Computed values

An ordered monolayer of the phosphonic acid C6H7O3P (R-PO(OH)2 → RPO3H* + ½ H2, R = phenyl) on bare CoSi2(111), ending in a Si-Co-Si trilayer (4.1 molecules per nm², 2 per cell) was studied in optB88-vdW on rev-vdW-DF2 geometries (remark: not checked against measurements; noisy by about 0.05 eV), where its work function of the surface without the monolayer equals 5.32 eV. Within r2SCAN+rVV10 on rev-vdW-DF2 geometries, an ordered monolayer of the thiol C6H6S (R-SH → RS* + ½ H2, R = phenyl) on clean RuAl(110) surface (3.99 molecules/nm², 2 per cell) (remark: not checked against measurements; r2SCAN+rVV10's magnetism here may be an artefact) is found to have a work function of the surface without the monolayer of 4.81 eV. An ordered monolayer of the thiol C6HF5S (R-SH → RS* + ½ H2, R = pentafluorophenyl) on clean Al(111) (3.63 molecules/nm², 2 per cell) was studied in r2SCAN+rVV10 on rev-vdW-DF2 geometries (remark: not checked against measurements), where its work function of the surface without the monolayer equals 4.19 eV. Within optB88-vdW on rev-vdW-DF2 geometries, an ordered monolayer of the alkyne C12H5F17 (R-C≡CH → RCC* + ½ H2, R = 1H,1H,2H,2H-perfluorodecyl) on clean Ru(0001) (3.17 molecules/nm², 2 per cell) (remark: not checked against measurements; noisy by about 0.05 eV) is found to have a work function of the surface without the monolayer of 5.32 eV. An ordered monolayer of the carboxylic acid C9H18O2 (R-COOH → RCOO* + ½ H2, R = octyl) on clean Nb(110) (3.72 molecules/nm², 2 per cell) was studied in BEEF-vdW on rev-vdW-DF2 geometries (remark: not checked against measurements), where its work function of the surface without the monolayer equals 4.67 eV. An ordered monolayer of the carboxylic acid C3H6O2 (R-COOH → RCOO* + ½ H2, R = ethyl) on clean Au(111) (5.49 molecules/nm², 2 per cell) was studied in optB88-vdW on rev-vdW-DF2 geometries (remark: not checked against measurements; noisy by about 0.05 eV; without the herringbone reconstruction), where its work function of the surface without the monolayer equals 5.49 eV. Within optB88-vdW on rev-vdW-DF2 geometries, an ordered monolayer of the carboxylic acid C7HF5O2 (R-COOH → RCOO* + ½ H2, R = pentafluorophenyl) on clean Cu(100) (3.16 molecules/nm², 2 per cell) (remark: not checked against measurements; noisy by about 0.05 eV) is found to have a work function of the surface without the monolayer of 4.82 eV. An ordered monolayer of the alcohol C8H18O (R-OH → RO* + ½ H2, R = octyl) on bare Ir(111) (5.24 molecules per nm², 1 per cell) was studied in BEEF-vdW on rev-vdW-DF2 geometries (remark: not checked against measurements), where its work function of the surface without the monolayer equals 5.72 eV. An ordered monolayer of the sulfonic acid C6H6O3S (R-SO3H → RSO3* + ½ H2, R = phenyl) on clean Pt(111) (4.28 molecules/nm², 2 per cell) was studied in optB88-vdW on rev-vdW-DF2 geometries (remark: not checked against measurements; noisy by about 0.05 eV), where its work function of the surface without the monolayer equals 5.99 eV. Within optB88-vdW on rev-vdW-DF2 geometries, an ordered monolayer of the carboxylic acid C3H6O2 (R-COOH → RCOO* + ½ H2, R = ethyl) on clean NiAl(110) surface (3.46 molecules/nm², 2 per cell) (remark: not checked against measurements; noisy by about 0.05 eV) is found to have a work function of the surface without the monolayer of 4.89 eV. Within BEEF-vdW on rev-vdW-DF2 geometries, an ordered monolayer of the thiol C4H10S (R-SH → RS* + ½ H2, R = butyl) on bare tetragonal W2N(001), of the β-Mo2N type (3.64 molecules per nm², 2 per cell) (remark: not checked against measurements) is found to have a work function of the surface without the monolayer of 4.18 eV. An ordered monolayer of the phosphonic acid C18H39O3P (R-PO(OH)2 → RPO3H* + ½ H2, R = octadecyl) on clean W(110) (4.72 molecules/nm², 1 per cell) was studied in optB88-vdW on rev-vdW-DF2 geometries (remark: not checked against measurements; noisy by about 0.05 eV), where its work function of the surface without the monolayer equals 5.07 eV. Within optB88-vdW on rev-vdW-DF2 geometries, an ordered monolayer of the phosphonic acid C18H39O3P (R-PO(OH)2 → RPO3H* + ½ H2, R = octadecyl) on clean Ni(111) (3.21 molecules/nm², 1 per cell) (remark: not checked against measurements; noisy by about 0.05 eV) is found to have a work function of the surface without the monolayer of 5.39 eV. Within optB88-vdW on rev-vdW-DF2 geometries, an ordered monolayer of the thiol C6HF5S (R-SH → RS* + ½ H2, R = pentafluorophenyl) on clean TiN(100) surface (3.74 molecules/nm², 2 per cell) (remark: not checked against measurements; noisy by about 0.05 eV) is found to have a work function of the surface without the monolayer of 3.20 eV. Within rev-vdW-DF2, an ordered monolayer of the sulfonic acid C12H26O3S (R-SO3H → RSO3* + H*, R = dodecyl, H* on a surface anion) on clean RuO2(110) surface (2.55 molecules/nm², 1 per cell) (remark: not checked against measurements; r2SCAN+rVV10's magnetism here may be an artefact) is found to have a work function of the surface without the monolayer of 5.69 eV. Within rev-vdW-DF2, an ordered monolayer of the carboxylic acid C13H10O2 (R-COOH → RCOO* + ½ H2, R = biphenyl-4-yl) on clean Ta(110) (4.35 molecules/nm², 2 per cell) (remark: not checked against measurements) is found to have a work function of the surface without the monolayer of 4.98 eV. Within BEEF-vdW on rev-vdW-DF2 geometries, an ordered monolayer of the thiol C6H6S (R-SH → RS* + ½ H2, R = phenyl) on bare Re(0001) (3.81 molecules per nm², 2 per cell) (remark: not checked against measurements) is found to have a work function of the surface without the monolayer of 5.23 eV.